{"formula": "orthorhombic SrCuGe₂", "sg": "#63", "xc": "PBEsol", "formation energy [eV per atom]": -0.46}